amorphous HfO₂ surface with 6.7 F atoms per nm², reaction F* + HfCp(NMe2)3 → NMe2* + Hf(C5H5)F(NMe2)2 (HfCp(NMe2)3 = (cyclopentadienyl)tris(dimethylamido)hafnium), 1.19 nm² slab cell, gas phase at 10 Pa / transition-state theory on rev-vdW-DF2//r2SCAN+rVV10 (remark: not checked against measurements; one patch of a glass that a learned potential made; the slab has a lower form) / Arrhenius activation energy of desorption of the gaseous product (250 °C): 0.98 eV / log10 of the rate constant of desorption of the gaseous product in s⁻¹ (250 °C): 10.9
bare TiN(100) slab, inhibitor layer of trichloro(propyl)silane (bound by Si(nPr)Cl3 → SiC3H7Cl2* + Cl*), surface cell area 1.78 nm² / RPBE//r2SCAN+rVV10 (remark: r2SCAN+rVV10 missed its lab check on layers' densities and losses; its electronic state is in doubt) / saturation coverage (until sites run out or further molecules gain over 0.7 eV less than the first): 1.7 molecules per nm²